Computed values

## NiRu4Al5 (#123)
r²SCAN results
Im ε_inter at ħω = 3 eV: 9.2
Im ε_inter at ħω = 5 eV: 6.5

## Ba3Al2Sn3 (#63)
r²SCAN results
Im ε_inter at ħω = 0.5 eV: 22
Im ε_inter at ħω = 0.75 eV: 17
Im ε_inter at ħω = 1 eV: 15
Im ε_inter at ħω = 1.25 eV: 15
Im ε_inter at ħω = 1.5 eV: 15
Im ε_inter at ħω = 2 eV: 19

## SrAuZn2In (I4mm)
r²SCAN results
Im ε_inter at ħω = 3 eV: 6.7
Im ε_inter at ħω = 5 eV: 4.4

## Ti4CN (P2/m)
r²SCAN results
Im ε_inter at ħω = 3 eV: 12
Im ε_inter at ħω = 5 eV: 8.7

## SrPdP2 (Cmcm)
r²SCAN results
Im ε_inter at ħω = 0.5 eV: 68
Im ε_inter at ħω = 0.75 eV: 44
Im ε_inter at ħω = 1 eV: 22
Im ε_inter at ħω = 1.25 eV: 15
Im ε_inter at ħω = 1.5 eV: 11
Im ε_inter at ħω = 2 eV: 6.9

## mercuric sulfide (#136)
r²SCAN+rVV10 results
Im ε_inter at ħω = 0.5 eV: 3.0
Im ε_inter at ħω = 0.75 eV: 2.9
Im ε_inter at ħω = 1 eV: 2.8
Im ε_inter at ħω = 1.25 eV: 2.7
Im ε_inter at ħω = 1.5 eV: 2.7
Im ε_inter at ħω = 2 eV: 2.8

## Pd2Cu3Zn4 (#12)
r²SCAN results
Im ε_inter at ħω = 3 eV: 6.7
Im ε_inter at ħω = 5 eV: 6.1

## Y4RuIn2 (#12)
r²SCAN results
Im ε_inter at ħω = 3 eV: 10
Im ε_inter at ħω = 5 eV: 7.4